{"formula": "tetragonal Rh2CuSi", "sg": "P4/mmm, #123", "xc": "vdW-DF3-opt1", "mean atomic volume [Å³ per atom]": 12.6}
{"formula": "triclinic ordered HfPtZn0.5Hg0.5", "sg": "P-1, #2", "xc": "DFT-HSE06", "remark": "doubtful: the cell and its end members may not have kept one structure", "formation energy referenced to the Cmcm phases of HfPtZn and HfPtHg [meV/atom]": -18.06}
{"formula": "tetragonal FrNa2AsSe4", "sg": "I-42m, #121", "xc": "DFT-r2SCAN", "minimum optical phonon frequency ω_min at the Γ point (imaginary modes negative) [cm-1]": 27.85, "one-third of the trace of the high-frequency dielectric tensor": 4.111, "zero-frequency electronic refractive index (directional average)": 2.028}
{"formula": "tetragonal ordered Lu2TiMg0.5Zn0.5N", "sg": "I4/mmm, #139", "xc": "MACE-MPA-0 (machine-learned potential)", "formation energy from the elements [eV atom⁻¹]": -0.80}
{"formula": "wurtzite GaAs", "sg": "P63mc", "case": "-1.5% biaxial strain in the (11-20) plane", "xc": "DFT-PBEsol", "strain energy per atom [meV/atom]": 5.129, "mean in-plane stress (negative in compression) [GPa]": -2.332}
{"formula": "monoclinic BiGaO3", "sg": "Cm, #8", "case": "biaxially strained by -1% in the (001) plane", "xc": "DFT-HSE06", "mean atomic volume [Å³ per atom]": 13.0}
{"formula": "tetragonal ordered FeGa0.5Al0.5", "sg": "I4/mmm, #139", "xc": "DFT-PBEsol", "mean atomic volume [Å³ per atom]": 11.5}
{"formula": "trigonal Zn3LaAl8", "sg": "P3m1, #156", "case": "in the Mg3LaAl8 lattice", "xc": "DFT-r2SCAN", "density of states within about 0.4 eV of the Fermi energy [states/eV per atom]": 0.430}
{"formula": "TaB4", "sg": "P63/mmc", "xc": "SCAN", "density of states within about 0.2 eV of the Fermi energy [states/eV per atom]": 0.239}
{"formula": "rhombohedral TiSnPtS6", "sg": "R3, #146", "case": "biaxially strained by +2.4% in the (0001) plane", "xc": "r2SCAN+D3(BJ)", "remark": "doubtful: the cells may differ in a second way, such as a distortion that only some of them made, so their differences needn't come from the stated change", "minimum optical phonon frequency ω_min at the Γ point (imaginary modes negative) [cm-1]": 48.65}
{"formula": "cubic KSrIrH6", "sg": "F-43m, #216", "xc": "HSE12", "computed band gap [eV]": 5.01}
{"formula": "15R-ZnS", "sg": "R3m", "xc": "DFT-r2SCAN", "unit cell dimension a [angstrom]": 3.807, "c [angstrom]": 46.80, "theoretical density [g cm⁻³]": 4.131, "average nearest-neighbour interatomic distance [angstrom]": 2.334, "experiment": "a = 3.82, c = 46.8 Å (15R, hexagonal axes); ZnS (wurtzite, P63mc): density 4.0859 g/cm³ (298 K, X-ray diffraction)"}
{"formula": "tetragonal BeCdO2", "sg": "I-42d, #122", "case": "[100] axis strained uniaxially by -1%", "xc": "DFT-HSE06", "computed smallest valence-to-conduction band gap at the same k-point [eV]": 3.008}
{"formula": "monoclinic ZrSe2I2", "sg": "C2/m, #12", "xc": "r2SCAN+D3(BJ)", "remark": "without LO-TO splitting", "highest-frequency Γ mode without LO–TO splitting [cm-1]": 321}
{"formula": "Nb2CrMn", "sg": "Fm-3m", "case": "+2% uniaxial strain along [001], other dimensions held", "xc": "HISS", "remark": "without LO-TO splitting", "highest-frequency Γ mode without LO–TO splitting [cm-1]": 290}
{"formula": "cubic double perovskite Sr2MnWO6", "sg": "Fm-3m", "xc": "DFT-PBEsol", "magnetic moment per atom [μB per atom]": 0.10}
{"formula": "trigonal ordered Ga0.25Al0.75N", "sg": "P3m1, #156", "case": "P = 15 GPa", "xc": "HSE06+BSE", "refractive index at 589 nm including excitonic effects": 2.210}
{"formula": "tetragonal KCdAs", "sg": "P4/nmm, #129", "xc": "PBEsol+D3(BJ)", "mean atomic volume [Å³ per atom]": 25.1}
{"formula": "Hf2SSe2Te", "sg": "P3m1", "xc": "HSE06+D3(BJ)", "mean atomic volume [Å³ per atom]": 24.5}
{"formula": "tetragonal BeOsSi", "sg": "I4mm, #107", "xc": "DFT-PBEsol", "hole eff. mass (directional harmonic avg.) [m_e]": 0.309, "shear modulus (VRH average) [GPa]": 202.4, "VRH-averaged elastic modulus E [GPa]": 480.0, "single-crystal elastic constant C11 [GPa]": 479.2, "single-crystal elastic constant C12 [GPa]": 137.8}
{"formula": "trigonal WZrS2Se2", "sg": "P3m1, #156", "case": "biaxially strained by +0.8% in the (0001) plane", "xc": "BEEF-vdW", "density of states within about 0.2 eV of the Fermi energy [states/eV per atom]": 0.294, "strain energy per atom [meV/atom]": 1.616, "mean in-plane stress (negative in compression) [GPa]": 1.427}
{"formula": "orthorhombic ZrVB4", "sg": "Immm, #71", "case": "in the TaVB4 lattice", "xc": "DFT-HSE06", "computed band gap [eV]": 0.00}
{"formula": "Si2GeC", "sg": "P-4m2", "xc": "AM05", "remark": "doubtful: the cell and its end members may not have kept one structure", "formation energy referenced to the F-43m phases of SiC and SiGe [meV/atom]": 418.2}
{"formula": "hexagonal Sn2PbSi", "sg": "P-6m2, #187", "case": "[0001] axis strained uniaxially by -3%", "xc": "DFT-HSE06", "minimum optical phonon frequency ω_min at the Γ point (imaginary modes negative) [cm-1]": 19.76}